Calculated properties

Al₇BN₈ in #8, point defect Bi_B, ordered alloy, chemical potentials referenced to the elemental phases
functional: rev-vdW-DF2 with HSE06 band edges
remark: not converged with the cell's size; not checked against measurements
formation energy with Fermi level in mid gap: 3.91 eV
most stable charge with Fermi level in mid gap: 0.00 e

anatase-phase TiO₂ in which 1 La and 1 P replace Ti atoms in a cell of 16 formula units, minimum-energy configuration among those examined, symmetry P1, at zero applied stress, ideal anatase axes ordered a ≤ b
functional: DFT-PBEsol
remark: the same calculation in r2SCAN+rVV10 missed its lab check; the cell is polar, so this may be a frozen ferroelectric's response
soft-mode frequency along a: 247 cm-1
soft-mode frequency along b: 161 cm-1
soft-mode frequency along c: 290 cm-1
soft-mode share of the ionic permittivity along a: 0.12
soft-mode share of the ionic permittivity along b: 0.18
soft-mode share of the ionic permittivity along c: 0.09

amorphous oxide of In and Ga in the atomic ratio 2:1, O atom (bonded to 2 In and 1 Ga at 1.79 to 2.13 Å), pristine structure from quench run 3
functional: DFT (r2SCAN)
remark: such values missed their lab check; a learned potential made the glass
quadrupole coupling C_Q of ¹⁷O: 5.09 MHz
field-gradient asymmetry η: 0.74

Ge-Ge bond cleavage in GeH₂(GeH₃)-GeH₃ (a cluster model of germanium) by OH⁻ in aqueous solution, 6 additional explicit water molecules, 1 M etchant, direct pathway without adduct formation
functional: ωB97M-V/SMD//B3LYP-D4
remark: this method missed its lab check
Gibbs energy of the reactant complex relative to the separated reactants (25 °C): 25.9 kJ/mol
Gibbs energy of the intermediate relative to the separated reactants (with the bond broken and a new group on the center, 25 °C): 77.8 kJ/mol
Gibbs energy of the second transition state relative to the separated reactants (H transfer, 25 °C): 108.7 kJ/mol
Gibbs energy of the product complex relative to the separated reactants (25 °C): 35.6 kJ/mol

dissociation of adsorbed Si₃H₈ into SiH₃SiHSiH₃* and H* on Si-terminated NiSi₂(111) bearing 5.2 CH₂CHCH₂ per nm², surface cell area 1.15 nm²
functional: optB88-vdW//rev-vdW-DF2
remark: not checked against measurements; the surface itself rearranges; the layer has a lower arrangement that the search missed; the search may have missed a lower arrangement of the layer
reaction energy (each species adsorbed separately): 0.42 eV

otherwise H-covered 4H-SiC(0001), reaction H(g) + SiH2Cl* → SiH2* + HCl(g) (abstraction by a radical) at a surface Si atom, a neighbouring Si bears H, 0.98 nm² cell
functional: r2SCAN+rVV10
H-Cl distance at the transition state (a bond that the reaction forms): 1.60 Å
Si-Cl distance at the transition state (a bond that the reaction breaks): 2.25 Å
lower bound on the transition state's imaginary frequency: 568 cm-1

an intermediate of the gas-phase ligand exchange ScCl3 + Ga(CH3)3 → Sc(CH3)Cl2 + Ga(CH3)2Cl, singlet, with both the old and the new bonds
functional: PBE0-D3(BJ)//ωB97X-D3(BJ)
remark: not checked against measurements
enthalpy at 298 K relative to the separated reactants: -122.9 kJ/mol

amorphous LaAlO3, reaction Al-O + H2O → Al-OH + H-O of one molecule with one Al-O bond, mean over 3 typical bonds
functional: PBE0-D3(BJ) on r2SCAN+rVV10 geometries
remark: barely checked against measurements; a learned potential made the glass; probably about 0.2 eV too low, to judge by coupled cluster on molecules; the search is unsure in glasses with a metal; many such bonds gave no path; at some sites the attacked bond doesn't fully break
transition-state energy (relative to the free gas and the empty glass): 1.13 eV

HfZrO4 in Pc, La on Zr's site next to Y on Zr's site, polar orthorhombic phase, Hf and Zr in alternate (001) planes, charge -1, spin 1/2, about C1 symmetry, nucleus: Hf with 7 O at 2.03 to 2.29 Å, 4.04 Å from the atom with the most spin
functional: r2SCAN on HSE06 geometries
remark: this charge is never the stable one; the isotropic part lacks core polarization
isotropic ¹⁷⁷Hf hyperfine coupling a: 16.5 MHz
axial ¹⁷⁷Hf hyperfine coupling b (A∥ = a + 2b): 4.82 MHz

the aqueous equilibrium [VO(C2HO4)(OH)(H2O)2]⁺ + C2H2O4 ⇌ [VO(C2HO4)(C2H2O4)(OH)(H2O)2]⁺, ligand, in any protonation state: oxalate
functional: r2SCAN-D4/SMD//B3LYP-D4 with no outer waters
remark: not checked against measurements, and ωB97M-V/SMD's mean absolute error on binding constants is 9.3 log units
log10 of the equilibrium constant at 25 °C: -4.2

clean Ag(111), ordered monolayer of the phosphonic acid C6H7O3P (R-PO(OH)2 → RPO3H* + ½ H2, R = phenyl), 1-molecule cell, 3.47 molecules/nm²
functional: rev-vdW-DF2
remark: this kind of calculation missed its lab check; such tilts were far too large
tilt of the tails from the surface normal: 28 degrees

a Si vacancy near the interface of pseudomorphic Si on Si0.75Ge0.25(001), 7.6 Å into the Si0.75Ge0.25 from interface 1, at a site bonded to 1 Ge + 3 Si
functional: DFT (r2SCAN)
remark: one site in one model; shallow levels aren't counted; a broken-symmetry spin state
stable charge with the Fermi level at the VBM of Si0.75Ge0.25: 0.00 e
stable charge with the Fermi level at the CBM of Si0.75Ge0.25: -2 e

fluorinated wurtzite ZnO (0001) surface carrying 5.6 bridging F atoms per nm², etch step *ZnF + HCl(g) → *ZnF-Cl + H (on 1 F), where Cl is shared with Zn (HCl splitting its H-Cl bond), r(Zn–O) 1.93, 1.93 and 1.94 Å, r(Zn–F) 2.07 Å in the initial state, 1.08 nm² cell
functional: r2SCAN+rVV10
remark: the polar slab has an unscreened field
length of the new Zn-Cl bond in the product: 2.54 Å

monoclinic ZrO₂ (space group P21/c) with cerium at a cation fraction of 12.5% filling one adjacent cation plane after another, the planes being normal to the polar phase's a axis, Zr₂₈Ce₄O₆₄ periodic cell, no epitaxial constraint, relaxed lattice
functional: hybrid DFT (HSE06)
remark: not checked against measurements
computed band gap (counting any defect levels): 4.05 eV

clean Ta(110), ordered monolayer of the phosphonic acid C11H26NO3P (R-PO(OH)2 → RPO3H* + ½ H2, R = 11-aminoundecyl)
functional: optB88-vdW on rev-vdW-DF2 geometries
remark: not checked against measurements; a small difference, which magnifies errors
reaction energy per added molecule (on going from 3.72 to 4.35 per nm², negative if favourable): -4.6 eV
reaction energy per added molecule (on going from 4.35 to 5.21 per nm², negative if favourable): -4.0 eV

the aqueous cleavage of the Si-O bond of SiF3-OSi(OH)3 (a cluster model of SiO2) by HF, 1 further explicit water, etchant at 1 mol/L, associative path
functional: ωB97M-V/C-PCM//B3LYP-D4
remark: this method missed its lab check; no saddle was found, so a constrained structure stands in for it
Gibbs energy of the third transition state relative to the separated reactants (Si-O breaks, 25 °C): 42.4 kJ/mol

sellaite (MgF₂), point defect Auᵢ
functional: r2SCAN with HSE06 band edges
remark: a lower state may be missing; spin-orbit coupling matters here, and is left out; less sure for a partly filled d or f shell; an unsure finite-size correction; the carriers may be the host's own; a charge may not be stable; the host's gap may be too narrow; the guest may have taken a host atom's site
transition level above valence band (+3/+2): 1.00 eV
transition level below conduction band (+3/+2): 8.47 eV

prereaction complex for gas-phase formation of Pt(C₂H₅)(CH₃)₂I(CO) from Pt(CH₃)₂(CO) and CH₃CH₂I by oxidative addition (OA), spin multiplicity 1
functional: r2SCAN-D4//ωB97X-D3(BJ)
remark: not checked against measurements
enthalpy at 298 K relative to the separated reactants: -74.8 kJ/mol

wurtzite GaN in P63mc, Pt on Ga's site, charge +2, spin 1/2, about Cs symmetry, nucleus: Ga with 4 N at 1.92 to 1.97 Å, 3.29 Å from the atom with the most spin, mean of 2 alike
functional: r2SCAN on HSE06 geometries
quadrupole coupling eQVzz/h of ⁶⁹Ga: 18.6 MHz
net spin on the atom (in its Voronoi cell): 0.009 electrons

surface-bound H atom on the Si-terminated Mo₃Si(110) slab, least strongly bound atom of the H adlayer (10.3 nm⁻², 7 per cell), lowest-energy site, other adatoms remaining on the surface
functional: rev-vdW-DF2
height of H above the clean surface's top atoms: 0.97 Å
distance from H to the nearest Si: 1.68 Å
distance from H to the nearest Mo: 1.89 Å
distance from H to the nearest other H of the layer: 2.22 Å
Bader charge of H: -0.48 e

C substituting for Si at the coincidence CoSi₂–w-AlN interface (Si-terminated CoSi₂(111), N-terminated AlN(0001̄)), areal solute density 1/1.10 nm⁻², commensurate 9:13 surface cells, θ = 13.9°, ε(AlN) = 0.7%, 0.7%
functional: RPBE
remark: not checked against measurements; an idealized interface, with no sites tried inside the AlN; may depend strongly on the coverage
segregation energy from a substitutional site in bulk CoSi2 (negative if bound) (most stable site): -1.00 eV

a 5-atom Bi cluster on Ru(0001), with a full layer of H in fcc hollows, lowest form found, unreacted with the surface
functional: DFT-PBEsol
remark: the same calculation in r2SCAN+rVV10 missed its lab check; includes the adatoms' reaction with the surface's H; a larger cell may hold a lower, longer shape
binding energy per atom against isolated adatoms (positive if bound): -0.31 eV
energy to detach one atom as an isolated adatom: -1.00 eV

layered hexagonal (held flat) AlN with Mg on 8.33% of the cation sites and Ti on 8.33% of the cation sites, clamped to the wurtzite phase's (0001) plane at -2% biaxial strain, one quasi-random Al40Mg4Ti4N48 cell
functional: DFT (LDA)
remark: not checked against measurements
energy relative to the wurtzite film: 446.0 meV per formula unit

AlN, B_Al–Vac_N pair, net magnetization 0 μB (q = +3), 1 μB (q = +2)
functional: hybrid DFT (HSE06)
remark: such values missed their lab check
relaxation energy (charge +3, from the geometry of charge +2): 1.30 eV
Huang Rhys factor (charge +3, from the geometry of charge +2): 35
effective phonon energy (charge +3, along the +3/+2 configuration coordinate): 33 meV
relaxation energy (charge +2, from the geometry of charge +3): 1.34 eV
Huang Rhys factor (charge +2, from the geometry of charge +3): 34
effective phonon energy (charge +2, along the +3/+2 configuration coordinate): 35 meV

W(NtBu)2(NMe2)2 adsorbed on hydroxylated rutile SnO2(110), with 4.7 terminal OH and 4.7 bridging OH per nm², coverage 0.58 per nm², intact
functional: RPBE-D3//r2SCAN+rVV10
remark: not checked against measurements; the gap nearly closes, so it's sensitive to the cell and method; depends on the slab's thickness; at best metastable, as a reacted form is lower in r2SCAN+rVV10
adsorption energy (negative if bound): -0.95 eV

diamond (C), Be_C–N_C pair, charge 0, spin 1/2, about Cs symmetry, nucleus: N with 3 C at 1.50 to 1.51 Å and 1 Be at 1.62 Å, part of the defect, 2.75 Å from the atom with the most spin
functional: r2SCAN on HSE06 geometries
remark: in a test radical the isotropic part was over 25% off the all-electron value
isotropic ¹⁴N hyperfine coupling a: -0.65 MHz
axial ¹⁴N hyperfine coupling b (A∥ = a + 2b): 0.34 MHz

ZrSe₂-supported ZrSSe layer (S-Zr-Se bottom to top) in the registry halfway between AbC AcB and AbC BaC, bottom-up stacking notation, uppercase anions, strained into a commensurate 1×1 cell
functional: optB86b-vdW
remark: not checked against measurements
electrostatic potential step (vacuum above minus below): -42.4 mV

wurtzite CdSe (P63mc) with Br on 2.78% of the Se sites (4.9×10²⁰ cm⁻³), periodic array of neutral dopants, at the undoped r2SCAN+rVV10 lattice, no spin-orbit coupling
functional: DFT (r2SCAN)
remark: the same calculation in HSE06 missed its lab check
Fermi level above the valence band edge: 2.185 eV
rise of the absorption edge: 1.208 eV
optical effective mass of the electrons: 0.336 m_e
unscreened plasma energy: 1.42 eV

ML WS₂, one impact of a neutral 15 eV Ar atom, perpendicular impact aimed 0.49 Å off the topmost S and 1.42 Å off W 1.6 Å under the top, slab held at 0 K, depths counted downward from the highest host atom, negative above it
functional: r2SCAN molecular dynamics
remark: one trajectory, not a mean
kinetic energy of the projectile (at 69 fs): 3.00 eV
kinetic energy of the projectile (at 83.9 fs): 5.20 eV
kinetic energy of the projectile (at 96.5 fs): 5.77 eV
kinetic energy of the projectile (at 108.7 fs): 5.88 eV
kinetic energy of the projectile (at 120.9 fs): 5.89 eV

anatase TiO₂, point defect N_O, net magnetization 1 μB (q = 0), 0 μB (q = -1)
functional: DFT (r2SCAN)
remark: one charge is never the lowest (negative U)
mass-weighted displacement ΔQ between the charge states (0/-1): 1.61 amu^½ Å
largest displacement of an atom between the charge states (0/-1): 0.11 Å

(111) surface of aluminum, initially bare, with 3.6 bromine atoms added per square nanometer, recoil ejection of AlBr from the surface, collective kick of the AlBr unit (shared ligands in) along the surface normal, outward, 9 Al–Al and 1 Br–Al bonds to the surface, Al at −2.66 Å relative to the highest atom, 0.83 nm² cell, 0 K, one 3.212 eV trajectory
functional: r2SCAN molecular dynamics
magnetic moment within the AlBr's atomic spheres (at 260.97 fs): 0.00 μB
magnetic moment within the AlBr's atomic spheres (at 373.94 fs): 0.00 μB

amorphous Ga-Zn oxide (Ga:Zn = 1:5), O atom (bonded to 1 Ga and 2 Zn; 2.90 Å from the defect) at an O vacancy (charge 0; the missing O was bonded to 2 Ga and 1 Zn; nearest metals Ga at 1.3 Å, Ga at 1.5 Å, Zn at 2.6 Å, Zn at 3.1 Å and Zn at 3.1 Å)
functional: DFT (r2SCAN)
remark: such values missed their lab check; a learned potential made the glass
quadrupole coupling C_Q of ¹⁷O: 3.94 MHz
field-gradient asymmetry η: 0.62